First-principles data

HISS run on diamond cubic Si [Fd-3m], S on Si's site next to Se on Si's site, net spin 1 μB at charge +1 and 0 μB at charge 0 (remark: depends on the cell's size; such barriers missed their lab check, and real ones can be far lower) finished: Marcus capture barrier (electron capture at charge +1) = 0.18 eV
r²SCAN run on 4H-SiC, Sc at the Si position neighboring the C vacancy, on the hexagonal site of C and the quasi-cubic site of Si, net spin 1 μB at charge 0 and 0 μB at charge -1 (remark: the spin is unsure; such barriers missed their lab check, and real ones can be far lower) finished: Marcus capture barrier (electron capture at charge 0) = 0.16 eV, Marcus capture barrier (hole capture at charge -1) = 1.07 eV
HSE06 run on beta-Ga2O3 [C2/m], Hf on Ga's site next to a vacancy of Ga, on the Ga site with 4 O neighbours at a mean 1.84 Å and the Ga site with 4 O neighbours at a mean 1.84 Å, net spin 2 μB at charge 0 and 1 μB at charge -1 (remark: it has rearranged away from the named sites; one charge is never the lowest (negative U); the carrier changes its orbital on the way; such barriers missed their lab check, and real ones can be far lower) finished: Marcus capture barrier (electron capture at charge 0) = 0.21 eV
r²SCAN run on wurtzite GaN [P63mc], Mg on Ga's site next to a vacancy of Ga, net spin 3 μB at charge -1 and 2 μB at charge -2 (remark: the spin is unsure; the pair isn't bound at some charges; such barriers missed their lab check, and real ones can be far lower) finished: Marcus capture barrier (electron capture at charge -1) = 0.38 eV, Marcus capture barrier (hole capture at charge -2) = 0.51 eV